DFT results

formula  space group  method  remark  conduction-band effective mass [m₀]
BaSr5S3I6  Cm  HSE06+D3  doubtful  0.79
KAgReBrCl5  P1  DFT (PBEsol)  -  1.46
Sc5CuS8  F-43m  r2SCAN meta-GGA  -  0.62
Ga2V2O7  C2/m  r2SCAN meta-GGA  -  0.86
Hf3ZrN4O2  Amm2  r2SCAN meta-GGA  doubtful  0.35
Sc4SiGeO10  I-4m2  r2SCAN meta-GGA  -  0.73
Cu2SnCl6  R-3  r2SCAN+rVV10  -  0.43
SrGaTaO5  C2/c  DFT (PBEsol)  -  0.66